| Formula | Space group | Case | Theory | Remark | Result |
|---|---|---|---|---|---|
| SrPbMo2O8 | I-4 | -0.8% uniaxial strain along [001] | r²SCAN | - | energy relative to the unstrained structure 0.306 meV atom⁻¹; axial stress under uniaxial loading (tensile positive) -0.617 GPa |
| monoclinic AsRuSe | P21 | (001) biaxial strain, ε = +3% | PBEsol | - | energy relative to the unstrained structure 31.43 meV atom⁻¹; average in-plane stress (σxx + σyy)/2 (tensile > 0) 9.235 GPa |
| tetragonal NiPdPt5Si2 | I-4m2 | (001) biaxial strain, ε = +0.5% | PET-MAD-S 1.6 (machine-learned potential) | - | energy relative to the unstrained structure 0.685 meV atom⁻¹; average in-plane stress (σxx + σyy)/2 (tensile > 0) 1.322 GPa |
| B20 CoGe | - | (111) biaxial strain, ε = -0.75% | r²SCAN | - | energy relative to the unstrained structure 1.522 meV atom⁻¹; average in-plane stress (σxx + σyy)/2 (tensile > 0) -2.581 GPa |
| orthorhombic CSi3Sn4 | Amm2 | (001) biaxial strain, ε∥ = +1%, ε⊥ = 0 | PET-MAD-S 1.6 (machine-learned potential) | - | energy relative to the unstrained structure 2.150 meV atom⁻¹; average in-plane stress (σxx + σyy)/2 (tensile > 0) 1.389 GPa |
| trigonal Al3Ga3N4P2 | P3m1 | -4.5% uniaxial strain parallel to [11-20] | PET-OMat-S (machine-learned potential) | - | energy relative to the unstrained structure 16.03 meV atom⁻¹; axial stress under uniaxial loading (tensile positive) -7.936 GPa |
| rhombohedral Ga | R-3m | (0001) biaxial strain, ε = -2.25% | BEEF-vdW | doubtful | energy relative to the unstrained structure 6.847 meV atom⁻¹ |
| ClNa | - | (110) biaxial strain, ε = +2.25% | PET-OMAD-S (machine-learned potential) | - | energy relative to the unstrained structure 3.316 meV atom⁻¹; average in-plane stress (σxx + σyy)/2 (tensile > 0) 1.040 GPa |
| tetragonal PTa | I41md | +1% uniaxial strain parallel to [001] | SCAN+rVV10 | - | energy relative to the unstrained structure 0.954 meV atom⁻¹; axial stress under uniaxial loading (tensile positive) 1.895 GPa |
| trigonal BaO9Sr2Ti3 | P-3m1 | +1.6% uniaxial strain parallel to [11-20] | rigid-ion Morse (force field) | - | energy relative to the unstrained structure 2.329 meV atom⁻¹; axial stress under uniaxial loading (tensile positive) 3.762 GPa |
| monoclinic ordered Rb0.5Li1.5S | C2/m | (100) biaxial strain, ε = +2.25% | PET-MAD-S 1.6 (machine-learned potential) | - | energy relative to the unstrained structure 2.966 meV atom⁻¹; average in-plane stress (σxx + σyy)/2 (tensile > 0) 0.990 GPa |
| monoclinic O3W | P21/c | (010) biaxial strain, ε = +0.5% | SevenNet-l3i5 (machine-learned potential) | - | energy relative to the unstrained structure 0.428 meV atom⁻¹; average in-plane stress (σxx + σyy)/2 (tensile > 0) 1.036 GPa |
| monoclinic CoFeNiPt | P2/m | (100) biaxial strain, ε = +2% | PBEsol | doubtful | energy relative to the unstrained structure 12.70 meV atom⁻¹ |
| tetragonal Al4CoRu3 | I4/mmm | (110) biaxial strain, ε = +1.5% | MACE-MPA-0 (machine-learned potential) | - | energy relative to the unstrained structure 7.050 meV atom⁻¹; average in-plane stress (σxx + σyy)/2 (tensile > 0) 5.614 GPa |
| hexagonal Bi2GaHf3Zr3 | P-62m | (11-20) biaxial strain, ε = +3% | MACE-MPA-0 (machine-learned potential) | - | energy relative to the unstrained structure 18.99 meV atom⁻¹; average in-plane stress (σxx + σyy)/2 (tensile > 0) 4.412 GPa |
| monoclinic CKN5O2 | Cc | (001) biaxial strain, ε∥ = -1.5%, ε⊥ = 0 | PBEsol | - | energy relative to the unstrained structure 1.291 meV atom⁻¹; average in-plane stress (σxx + σyy)/2 (tensile > 0) -0.591 GPa |
| tetragonal Ir2Si2Y | P4/nmm | -2.4% uniaxial strain parallel to [001] | PET-OMat-S (machine-learned potential) | - | energy relative to the unstrained structure 5.244 meV atom⁻¹; axial stress under uniaxial loading (tensile positive) -4.173 GPa |
| Sn2Ge2SeTe3 | Pm | -0.8% uniaxial strain along [010] | r²SCAN+rVV10 | - | energy relative to the unstrained structure 0.265 meV atom⁻¹; axial stress under uniaxial loading (tensile positive) -0.360 GPa |
| ZrS2I2 | P-1 | +1.5% biaxial strain in the (001) plane, other dimensions held | SevenNet-0+D3(BJ) (machine-learned potential) | - | energy relative to the unstrained structure 2.459 meV atom⁻¹; average in-plane stress (σxx + σyy)/2 (tensile > 0) 0.867 GPa |
| Cs2NaZnF6 | Fm-3m | +1% biaxial strain in the (111) plane, other dimensions held | PBEsol | - | energy relative to the unstrained structure 0.936 meV atom⁻¹; average in-plane stress (σxx + σyy)/2 (tensile > 0) 0.882 GPa |
| monoclinic AuV2 | C2/m | (100) biaxial strain, ε = +0.5% | SevenNet-0 (machine-learned potential) | - | energy relative to the unstrained structure 0.322 meV atom⁻¹; average in-plane stress (σxx + σyy)/2 (tensile > 0) 0.679 GPa |
| Al2CuO4 spinel | - | [001] axis strained by +1%, remaining dimensions unchanged | CHGNet 0.3.0 (machine-learned potential) | - | energy relative to the unstrained structure 0.663 meV atom⁻¹; axial stress under uniaxial loading (tensile positive) 2.319 GPa |
| Au4In3Sn3Sb2 | R3m | +1% biaxial strain in the (0001) plane, other dimensions held | PET-OMAD-S (machine-learned potential) | - | energy relative to the unstrained structure 1.915 meV atom⁻¹; average in-plane stress (σxx + σyy)/2 (tensile > 0) 1.249 GPa |
| tetragonal P2PbPd7 | I4/mmm | (001) biaxial strain, ε∥ = +2.4%, ε⊥ = 0 | r²SCAN | - | energy relative to the unstrained structure 19.82 meV atom⁻¹; average in-plane stress (σxx + σyy)/2 (tensile > 0) 7.752 GPa |